DFT results

Calculations on TiVRhGa in F-43m, cubic with PBEsol yield a bulk modulus of 181 GPa.